Crystal	Case	Functional	Near-Fermi-level density of states (DOS, window half-width ≈ 0.2 eV) [states/eV per atom]
anti-rutile dititanium nitride(100)	19.8 Å film	PBE+rVV10L	0.739